{"formula": "diamond (carbon)", "case": "interstitial hydrogen adjacent to a carbon interstitial (H_{i}–C_{i}), charge 0, spin 1/2, about Cs symmetry, nucleus: C with 3 C at 1.32 to 1.42 Å, part of the defect and with the most spin", "xc": "DFT-HSE06", "¹³C hyperfine tensor eigenvalue with the smallest absolute value [MHz]": 7.26, "A(¹³C) principal value (second largest in magnitude) [MHz]": 9.09, "principal ¹³C hyperfine coupling constant of largest magnitude [MHz]": 247, "core contribution to A_iso(¹³C) [MHz]": -94.6}
{"formula": "4H-silicon carbide", "case": "interstitial nitrogen (N_{i}), 4H polytype, charge 0, spin 1/2, about Cs symmetry, nucleus: C with 1 N at 1.37 Å and 2 Si at 1.79 Å, with the most spin", "xc": "DFT-HSE06", "¹³C hyperfine tensor eigenvalue with the smallest absolute value [MHz]": -0.76, "A(¹³C) principal value (second largest in magnitude) [MHz]": 1.56, "principal ¹³C hyperfine coupling constant of largest magnitude [MHz]": 193, "core contribution to A_iso(¹³C) [MHz]": -74.2}